DFT results

crystal  space group  method  bulk modulus [GPa]
cubic Y3CdN  Pm-3m  r²SCAN  86